r2SCAN predicts that Mg6NiAu5 in Cmmm has a reflectance at 450 nm of 82 %, a reflectance at 550 nm of 81 %, a reflectance at 633 nm of 79 % and a reflectance at 650 nm of 79 %.
r2SCAN predicts that Ag2Au2Al in Cmc21 has a reflectance at 450 nm of 66 %, a reflectance at 550 nm of 70 %, a reflectance at 633 nm of 74 % and a reflectance at 650 nm of 75 %.
r2SCAN gives HfFe3B2 in P6/mmm a reflectance at 450 nm of 45 %, a reflectance at 550 nm of 56 %, a reflectance at 633 nm of 58 % and a reflectance at 650 nm of 58 %.
r2SCAN gives ordered Zr0.5Ti0.5Rh in P4/mmm a reflectance at 450 nm of 45 %, a reflectance at 550 nm of 53 %, a reflectance at 633 nm of 57 % and a reflectance at 650 nm of 57 %.
r2SCAN gives CaZn2Sn2 in P21/m a reflectance at 450 nm of 62 %, a reflectance at 550 nm of 57 %, a reflectance at 633 nm of 53 % and a reflectance at 650 nm of 54 %.
r2SCAN+rVV10 predicts that La4ScTe5 in R-3m has a reflectance at 450 nm of 14 %, a reflectance at 550 nm of 18 %, a reflectance at 633 nm of 24 % and a reflectance at 650 nm of 25 %.
r2SCAN predicts that η-W6Ni6C has a reflectance at 450 nm of 56 %, a reflectance at 550 nm of 62 %, a reflectance at 633 nm of 63 % and a reflectance at 650 nm of 63 %.
r2SCAN gives Mg4TiZn5 in P4/mmm a reflectance at 450 nm of 71 %, a reflectance at 550 nm of 76 %, a reflectance at 633 nm of 72 % and a reflectance at 650 nm of 72 %.
r2SCAN gives LaScMgGe2 in I-4m2 a reflectance at 450 nm of 47 %, a reflectance at 550 nm of 46 %, a reflectance at 633 nm of 51 % and a reflectance at 650 nm of 52 %.
r2SCAN predicts that MgHf2P3 in P-3m1 has a reflectance at 450 nm of 39 %, a reflectance at 550 nm of 36 %, a reflectance at 633 nm of 32 % and a reflectance at 650 nm of 31 %.
r2SCAN predicts that Cu4Zn8In in I4/mmm has a reflectance at 450 nm of 80 %, a reflectance at 550 nm of 79 %, a reflectance at 633 nm of 81 % and a reflectance at 650 nm of 81 %.
r2SCAN predicts that Ca4PtIn in C2/c has a reflectance at 450 nm of 55 %, a reflectance at 550 nm of 61 %, a reflectance at 633 nm of 63 % and a reflectance at 650 nm of 63 %.
r2SCAN gives La2PtAl in Amm2 a reflectance at 450 nm of 51 %, a reflectance at 550 nm of 57 %, a reflectance at 633 nm of 59 % and a reflectance at 650 nm of 59 %.
r2SCAN predicts that Au7GaBi2 in P-4m2 has a reflectance at 450 nm of 61 %, a reflectance at 550 nm of 67 %, a reflectance at 633 nm of 70 % and a reflectance at 650 nm of 71 %.
r2SCAN predicts that Nb6MnSn in Pm-3 has a reflectance at 450 nm of 58 %, a reflectance at 550 nm of 60 %, a reflectance at 633 nm of 66 % and a reflectance at 650 nm of 66 %.
r2SCAN+rVV10 predicts that BaSbF in P21/m has a reflectance at 450 nm of 44 %, a reflectance at 550 nm of 47 %, a reflectance at 633 nm of 51 % and a reflectance at 650 nm of 51 %.
r2SCAN gives CaPdPtAl5 in Imm2 a reflectance at 450 nm of 58 %, a reflectance at 550 nm of 55 %, a reflectance at 633 nm of 56 % and a reflectance at 650 nm of 57 %.
r2SCAN+rVV10 predicts that In2Ga3Bi2 in C2/m has a reflectance at 450 nm of 76 %, a reflectance at 550 nm of 78 %, a reflectance at 633 nm of 79 % and a reflectance at 650 nm of 79 %.
r2SCAN predicts that RuPt7 in Fm-3m has a reflectance at 450 nm of 74 %, a reflectance at 550 nm of 77 %, a reflectance at 633 nm of 79 % and a reflectance at 650 nm of 80 %.
r2SCAN+rVV10 gives La8Bi3AsTe4 in R-3m a reflectance at 450 nm of 34 %, a reflectance at 550 nm of 31 %, a reflectance at 633 nm of 29 % and a reflectance at 650 nm of 28 %.
r2SCAN gives BaMgAg in Pnma a reflectance at 450 nm of 52 %, a reflectance at 550 nm of 63 %, a reflectance at 633 nm of 64 % and a reflectance at 650 nm of 65 %.
r2SCAN gives Rh4Al in I4/m a reflectance at 450 nm of 70 %, a reflectance at 550 nm of 72 %, a reflectance at 633 nm of 74 % and a reflectance at 650 nm of 74 %.
r2SCAN gives RhZnGe in P4/nmm a reflectance at 450 nm of 41 %, a reflectance at 550 nm of 35 %, a reflectance at 633 nm of 42 % and a reflectance at 650 nm of 46 %.
r2SCAN gives Ca2Ru2CAs2 in C2/m a reflectance at 450 nm of 44 %, a reflectance at 550 nm of 42 %, a reflectance at 633 nm of 42 % and a reflectance at 650 nm of 42 %.